1. BaCa₃Zr₄O₁₂ in P4̄2m: SevenNet-l3i5+D3(BJ) (machine-learned potential) maximum zone-centre vibrational frequency of the computational cell 811.0 cm^-1
2. Bi₂GaSbTe₆ in Cm: TPSS (remark: doubtful: it includes the strain energy of another functional's geometry) ΔH_mix relative to BiSbTe₃ (C2/m) and BiGaTe₃ (C2/m) 7.956 meV/atom
3. Ti₃Cr₃S(010) surface in Cm, 7.6 Å thick layer: DFT (LDA) (remark: doubtful) γ_surf 2.04 J/m²
4. 1H-CaAlSi: DFT-PBEsol (remark: doubtful: it includes the strain energy of another functional's geometry) enthalpy of formation -0.40 eV/atom